Computed values

According to r²SCAN+rVV10, La-doped orthorhombic Pbcn HfO2 with 6.25% of cation sites doped and charge-compensating O vacancies on 1.56% of O sites (film constrained in plane to the (001) net of the polar phase, biaxially strained by -3%, own lowest-energy orientation, alloy modeled by one Hf30La2O63 SQS) has a mean La charge state from Bader partitioning, positive for electron loss of 2.15 e, a mean Hf charge state from Bader partitioning, positive for electron loss of 2.72 e and a mean O charge state from Bader partitioning, positive for electron loss of -1.36 e.